Simulation summary

HSE06 gives H substituting for O in ZrSiO4 in No. 141 (remark: the carriers may be the host's own; a further charge may be stable; this method missed its lab check) an upper limit of the stable charge-state range of 1 e and a lowest value of q among the stable charge states of -1 e.